Calculated properties

Crystal  Space group  Theory  Electron effective mass mn* (density of states) [m_e]  Effective density of states in the conduction band at 300 K [cm^-3]  Energy of the next conduction band above the lowest one [eV]  Hole effective mass mp* [m_e]  m*_DOS,h [m_e]  VB effective density of states at 300 K [cm^-3]
Ba5As4  Cmce  r2SCAN+rVV10  7.3  5e+20  0.00  0.77  0.92  2.2e+19